First-principles data

According to r2SCAN, SrAl2H2 (space group P-3m1, No. 164) has an ε1 at 633 nm of 8.4 and an imaginary relative permittivity (2nk) at 633 nm of 13. At the r2SCAN level, Fe3Sn (space group Pmmn, No. 59) shows an ε1 at 633 nm of -2.8 and an imaginary relative permittivity (2nk) at 633 nm of 16. According to r2SCAN, RbZn3F9 (space group P6/mmm) has an ε1 at 633 nm of -0.38 and an imaginary relative permittivity (2nk) at 633 nm of 1.4. According to r2SCAN, Sc2GeTe (space group P63/mmc) has an ε1 at 633 nm of 5.3 and an imaginary relative permittivity (2nk) at 633 nm of 15. At the r2SCAN level, Hf3Fe2In3 (space group P-62m, No. 189) shows an ε1 at 633 nm of 0.65 and an imaginary relative permittivity (2nk) at 633 nm of 22. At the r2SCAN level, HfNb2B6 (space group P6/mmm, No. 191) shows an ε1 at 633 nm of -11 and an imaginary relative permittivity (2nk) at 633 nm of 14. According to r2SCAN, Ca2Zn7In (space group P-4m2, No. 115) has an ε1 at 633 nm of -12 and an imaginary relative permittivity (2nk) at 633 nm of 13. At the r2SCAN level, EuAl2Si2 (space group P-3m1, No. 164) shows an ε1 at 633 nm of 12 and an imaginary relative permittivity (2nk) at 633 nm of 10. At the r2SCAN level, BaIr2Al3 (space group Cmcm, No. 63) shows an ε1 at 633 nm of -4.5 and an imaginary relative permittivity (2nk) at 633 nm of 11. At the r2SCAN level, Sr3Au8Bi (space group R3m, No. 160) shows an ε1 at 633 nm of -7.7 and an imaginary relative permittivity (2nk) at 633 nm of 18. According to r2SCAN, BaSrZn4 (space group Imm2, No. 44) has an ε1 at 633 nm of -3.2 and an imaginary relative permittivity (2nk) at 633 nm of 21. According to r2SCAN+rVV10, KLiAg2Cl6 (space group P1, No. 1) has an ε1 at 633 nm of 0.14 and an imaginary relative permittivity (2nk) at 633 nm of 2.7. At the r2SCAN level, Zn6Ga12Sn (space group R-3m, No. 166) shows an ε1 at 633 nm of -37 and an imaginary relative permittivity (2nk) at 633 nm of 26. At the r2SCAN level, Nb7Ga3 (space group C2/m) shows an ε1 at 633 nm of 0.09 and an imaginary relative permittivity (2nk) at 633 nm of 29. At the r2SCAN level, V3Rh7 (space group C2/m, No. 12) shows an ε1 at 633 nm of -8.7 and an imaginary relative permittivity (2nk) at 633 nm of 56. According to r2SCAN, spinel CuCr2S4 has an ε1 at 633 nm of 11 and an imaginary relative permittivity (2nk) at 633 nm of 5.8. At the r2SCAN level, YMg3Pd4 (space group P4/mmm, No. 123) shows an ε1 at 633 nm of -8.2 and an imaginary relative permittivity (2nk) at 633 nm of 9.6. According to r2SCAN, Ni6Zn5Sn (space group Cmmm) has an ε1 at 633 nm of -7.7 and an imaginary relative permittivity (2nk) at 633 nm of 13. At the r2SCAN level, ScPd4Sn (space group C2/m) shows an ε1 at 633 nm of -4.6 and an imaginary relative permittivity (2nk) at 633 nm of 18. At the r2SCAN level, La2Ni3AuSb4 (space group P-4m2, No. 115) shows an ε1 at 633 nm of 0.68 and an imaginary relative permittivity (2nk) at 633 nm of 18. At the r2SCAN level, HfTiRh (space group P4/mmm, No. 123) shows an ε1 at 633 nm of 3.3 and an imaginary relative permittivity (2nk) at 633 nm of 29. At the r2SCAN level, Ti2Fe2Ni2GaAl (space group P-4m2) shows an ε1 at 633 nm of 7.9 and an imaginary relative permittivity (2nk) at 633 nm of 20. At the r2SCAN level, MgRh2Ge (space group Fm-3m) shows an ε1 at 633 nm of 5.0 and an imaginary relative permittivity (2nk) at 633 nm of 15. According to r2SCAN+rVV10, Na2PdCl5 (space group Cmcm, No. 63) has an ε1 at 633 nm of 3.6 and an imaginary relative permittivity (2nk) at 633 nm of 0.76.